hafnon (HfSiO₄), cobalt dopant on a hafnium site (Co_Hf), charge -1, spin 2, about C2v symmetry, nucleus: O with 1 Si at 1.59 Å and 1 Hf at 2.01 Å, 2.64 Å from the atom with the most spin, mean of 2 alike by DD-PBE0 on HSE06 geometries → isotropic part of the ¹⁷O hyperfine tensor -1.00 MHz, ¹⁷O dipolar hyperfine coupling T (A∥ = a_iso + 2T) -1.19 MHz, ¹⁷O NQCC -3.44 MHz, atomic spin population (Voronoi partitioning) 0.015 electrons
bare (001) surface of C54-TiSi₂, C atom (bonded to 2 F, and to 2 Si and 2 Ti of the surface) of intact adsorbed CF2, surface coverage 0.64 nm⁻² by PBEsol ΔSCF on r²SCAN+rVV10 geometries (remark: not checked against measurements; the thin slab distorts; the surface is metastable, as it has a lower form; at best metastable, as a reacted form is lower) → XPS chemical shift of C 1s vs. C bonded to 2 F in CF₂(g) (adsorbate-free surface work function added) -7.05 eV
F on N's site with added H near the interface of Al2O3 on GaN(0001), Ga-face GaN(0001)/Al₂O₃, interface no. 1, 0.4 Å on the GaN side by TASK (remark: one site in one model; a metastable level in HSE06; includes a wider rearrangement of the stack; the same calculation in HSE06 missed its lab check) → E_t − E_v (0/-1), GaN 2.16 eV
MoS₂, knocked-on sulfur atom, 2H phase, CN = 3 (Mo), 150-atom supercell, T = 0 K, r2SCAN+rVV10 lattice parameters, v₀ ∥ [-0.11 -0.89 1 -0.55], 104° from a bond axis, miss distance 1.1 Å to the S atom 4.7 Å ahead, single MD trajectory, 14.3 eV PKA by HSE06 on r²SCAN geometries (remark: not checked against measurements) → excess energy of the relaxed damaged cell over the undamaged cell 6.65 eV
Ti(ads) on Al₃Ti(110) (Al termination, Al(CH₃) precoverage 5.7 nm⁻²), simulation cell of 1.4 nm² in the surface plane by rev-vdW-DF2 (remark: the layer rearranges into a lower form than its reference; the search may have missed a lower arrangement of the layer) → shortest interfacial Ti–Al bond, adsorbate Ti to surface Al 2.69 Å
Ta at the Rh(111)/N-terminated wurtzite AlN(0001̄) coincidence interface, Γ = 1/0.75 atoms/nm², 4:3 interface supercell, twisted by 30°, AlN lattice strained -0.1% and -0.1% by RPBE (remark: not checked against measurements; an idealized interface, with no sites tried inside the AlN) → segregation energy at the preferred site with respect to the substitutional position in bulk Rh (negative = exothermic) -0.58 eV
H-capped Si(110) (every first-layer Si bearing a single H), ordered monolayer of the alkene C10H20 (Si-H* + R-CH=CH2 → Si-CH2CH2R*, R = octyl), packing density 3.19 molecules/nm², 2 per supercell by rev-vdW-DF2 → number of gauche dihedrals in the tail chains 0 per cell, average number of bonds to the surface 1 per molecule, mean bond length between adsorbate C and surface Si 1.92 Å
unsupported 8-cation-layer (101) slab cleaved from ferroelectric o-Hf₀.₅Zr₀.₅O₂ (Pca21), [001] polar axis, Hf and Zr on alternating atomic planes, NH₃ adsorbed on both surfaces at 3 per 37 Å² each by r²SCAN+rVV10 (remark: not checked against measurements; includes the effect of the field from its faces' net charge; it may have no barrier to the lower form; only metastable) → excess normal force per unit width per face along the 5.04 Å cell edge (positive in tension) -2.80 N/m, excess stress per surface transverse to the 5.04 Å cell edge (positive values tensile) -0.25 N/m, excess shear stress abs(σ_12) per slab surface (axis 1 along the 5.04 Å lattice vector) 0.41 N/m
h-BN in P63/mmc, C on N's site next to C on N's site, at the measured lattice, charge +1, spin 1/2, about C2v symmetry, nucleus: B with 3 N at 1.44 Å, 3.9 Å from the atom with the most spin by DD-PBE0 on HSE06 geometries → isotropic component of the boron-11 hyperfine interaction -4.13 MHz, ¹¹B anisotropic hyperfine constant b (A∥ = a + 2b) 0.79 MHz, ¹¹B quadrupolar coupling constant C_Q 3.78 MHz, atomic spin population (Voronoi partitioning) -0.002 electrons
amorphous InGaZnO4 (cooled at 3 K/ps), O atom (bonded to 1 In, 1 Ga and 2 Zn at 1.88 to 2.20 Å), defect-free, quenched sample 6 by HSE06 on r²SCAN geometries (remark: such values missed their lab check; a learned potential made the glass) → ¹⁷O QCC (C_Q) 1.62 MHz
ZrSiO4 in I41/amd, interstitial Pt, in the lowest form on its migration path by HSE06 (remark: a rival form or path lies close; not checked against measurements) → Ω_rel at q = 0 12.0 Å³
cubic Y₂O₃, titanium dopant on an yttrium site (Ti_Y), charge +2, spin 1/2, on the Y site with 6 O at a mean 2.28 Å, about C1 symmetry, nucleus: Y with 6 O at 2.21 to 2.39 Å, 2.32 Å from the atom with the most spin by HSE06 (remark: the isotropic part lacks core polarization) → ⁸⁹Y principal hyperfine coupling constant (smallest in magnitude) 5.84 MHz, ⁸⁹Y principal hyperfine coupling constant (intermediate in magnitude) 6.15 MHz, ⁸⁹Y principal hyperfine coupling constant (largest in magnitude) 6.39 MHz
germanium-doped InAlP₂ (P-4m2) containing 6.8×10²⁰ cm⁻³ of substitutional Ge_In (6.25% of that sublattice), neutral dopants arranged periodically in an ordered alloy, fixed undoped r2SCAN cell, without spin-orbit interaction by r2SCAN (remark: not checked against measurements) → doping-induced valence band edge shift (aligned at the host cores) -0.028 eV, Bloch character retained by the valence band edge 98 %, Ge share of the VB edge 0.4 %, minority-minus-majority spin splitting of the valence band maximum (VBM) 0.014 eV, doping-induced conduction band edge shift (aligned at the host cores) -0.049 eV, remaining spectral weight at the bottom of the conduction band 97 %
product complex of the gas-phase protolysis TaH2Cp2Cl + HCl → TaHCp2Cl2 + H2, singlet state by ωB97X-D3(BJ) → entropy relative to the separated reactants at 298 K and 1 bar -106.0 J/(mol K), Hirshfeld fragment charge (first reactant) 0.30 e
4H-SiC, magnesium–boron complex (Mg_Si–B_C), at the h site of Si and the k site of C, spin moment 1 μB in charge state 0 and 0 μB in charge state -1 by r²SCAN + one-dimensional multiphonon theory with HSE06 coupling (remark: one charge is never the lowest (negative U); from an extrapolated curve; near or past the s-wave limit, so it only shows fast capture; such values missed their lab check badly, and real capture can be far faster) → direct NMP hole capture cross section, 300 K, charge state -1 2.1e-13 cm²
TiN(001)/a-Al₂O₃/TiN(001) (+5.2 O/nm²), N atom (bonded to 6 Ti at 2.10 to 2.15 Å; 3.0 Å from the defect's centre; 2.2 Å into the electrode from the electrode's other outer plane) at an N vacancy (4.3 Å into the electrode from the electrode's outer plane) in a stack by r2SCAN (remark: one small model of the interface; the stack has a lower, rebuilt form) → q_Bader(N) in the ground state -1.85 e
Ru in P6₃/mmc, No. 194, substitutional-interstitial Mn-H pair (Mn on the Ru site), 96-atom host supercell by r2SCAN (remark: not checked against measurements; the functionals find different magnetic states; this functional magnetizes the host in some of these cells, perhaps spuriously) → maximum binding energy among the configurations examined (attraction positive) 0.094 eV
dissociation of BN(C(CH₃)(NCH₃))(CH₃)* into Me-amd* and B* on the Co(0001) surface, Me-amd: N,N'-dimethylacetamidinate by harmonic transition-state theory on optB88-vdW//rev-vdW-DF2 (remark: the same calculation in rev-vdW-DF2 missed its lab check on barriers) → decadic logarithm of the forward rate coefficient in s⁻¹ at 200 °C -3.7, decadic logarithm of the forward rate coefficient in s⁻¹ at 300 °C -0.9, decadic logarithm of the forward rate coefficient in s⁻¹ at 400 °C 1.1, log10 of the reverse rate constant in s⁻¹ at 300 °C, per site at unit coverages 9.6
Fe_6/RuO₂(110) (clean surface), lowest-lying isomer found, unreacted with the support by PBEsol (remark: the same calculation in r2SCAN+rVV10 missed its lab check; rests on an intact structure that is metastable against reacting with the surface; the slab's magnetism may be an artefact) → −E_form per atom of the adsorbed cluster, relative to isolated adatoms (positive = stable) 0.51 eV, adatom detachment energy (one atom, final state an isolated adatom) 0.53 eV, energy per atom relative to the bulk metal 0.85 eV, E_bind per atom, free-atom reference (positive = stable) 4.81 eV, E_frag (4 + 2 atoms, fragments adsorbed) 0.66 eV, E_frag (3 + 3 atoms, fragments adsorbed) 0.67 eV
amorphous In-Ga-O with In:Ga = 1:5, O atom (of a hydroxyl; neighbours Ga at 1.90 Å (which has 4 O), Ga at 2.06 Å (5 O); H at 0.977 Å; 0.98 Å from the defect) at interstitial H (charge +1; as a hydroxyl; nearest metals Ga at 2.4 Å, Ga at 2.6 Å, Ga at 2.9 Å, Ga at 2.9 Å and In at 3.1 Å), 1 eV broadening, energies calibrated against the measured ZnO peak by LAK with a full core hole on r²SCAN geometries (remark: such values missed their lab check; a learned potential made the glass; includes a lasting rearrangement of the glass) → photon energy at which the O K-edge absorption cross section first reaches 0.25 Mb 534.31 eV, center of gravity of the O K-edge absorption from 528 to 548 eV 539.47 eV, E_peak of the O K-edge absorption (single peak) 537.0 eV
otherwise clean GaAs(110) under −3.0% in-plane strain, reaction H* + H* → H2(g) (recombinative desorption) at two bonded surface atoms (Ga-H and As-H), 1.27 nm² slab cell by transition-state theory on r²SCAN+rVV10 (remark: this method missed its lab check on barriers; a higher saddle may lie on the way) → log10 k (k in s⁻¹) at 400 °C 3.6, log10 k (k in s⁻¹) at 550 °C 5.4, log10 k (k in s⁻¹) at 700 °C 6.6
I adatom on Al-terminated Al₃Ta(110) at an I precoverage of 6.5 nm⁻², simulation cell of 1.4 nm² in the surface plane by RPBE//rev-vdW-DF2 (remark: the same calculation in rev-vdW-DF2 missed its lab check on clean surfaces; the layer rearranges into a higher form than its reference, and a lower one may exist; an adsorbed state may be short-lived; the layer has a lower arrangement that the search missed) → adsorption energy ΔE_ads (exothermic negative) -0.62 eV, adsorption energy relative to that on the clean surface (positive = destabilized) 1.88 eV
amorphous phase of In-Ga-Zn-O with 2:3:1 cation stoichiometry, In atom (neighbours O at 2.04, 2.07, 2.11 and 2.21 Å; H at 1.85 Å; nearest metal Ga at 3.16 Å; 1.85 Å from the defect) at an O vacancy holding two H (charge 0; as two H on metals; the missing O was bonded to 1 In and 2 Ga; nearest metals Ga at 2.0 Å, In at 2.1 Å, Ga at 2.5 Å, In at 3.0 Å and Ga at 3.4 Å) by HSE06 ΔSCF on r²SCAN geometries (remark: not checked against measurements; a learned potential made the glass) → indium 3d core-level binding energy minus its mean value in the film without defects -0.15 eV
Si0.5Ge0.5(100)-(2×1), with one Cl on each dimer atom, one impact of a neutral 25 eV Xe atom, incident along the normal, on a line that passes 0.53 Å from Cl 2.0 Å above the top and 1.22 Å from Ge at the top, slab at 0 K, at the moment of the greatest force on the projectile by r2SCAN (remark: not checked against measurements; one trajectory, not a mean) → potential energy change ΔE_pot from the resting slab and far-off projectile 9.03 eV